DD-RSH-CAM gives hexagonal InY2RbS4 (P-6m2, hexagonal) ((11-20)-plane biaxial strain: +2%) a computed smallest direct gap of 3.405 eV.
GW (G0W0 from PBE) predicts that Li2MgZnH6 (R3) (at 3 GPa) has a computed smallest direct gap of 4.519 eV.
TM predicts that tetragonal SiS2 (I-42d) has a computed smallest direct gap of 3.095 eV.
GW (G0W0 from HSE06) gives monoclinic TaLaBa2O6 (C2/m, monoclinic) (-3% (001) biaxial strain, out-of-plane dimension fixed) a computed smallest direct gap of 5.742 eV.
DD-RSH-CAM predicts that 3R-MoSSe (R3m) (at 6 GPa) has a computed smallest direct gap of 2.097 eV.
HSE predicts that orthorhombic Cd3S2Se (Immm, orthorhombic) (under an applied pressure of 0.5 GPa) has a computed smallest direct gap of 0.702 eV.
r²SCAN predicts that rhombohedral ordered ZnS0.2Te0.8 (R3m, rhombohedral) has a computed smallest direct gap of 0.973 eV.
rVV10 gives monoclinic ordered PtS1.5Se0.5 (Pm, monoclinic) (remark: doubtful: the gap is so narrow that the bands may be crossed or inverted) a computed smallest direct gap of 0.482 eV.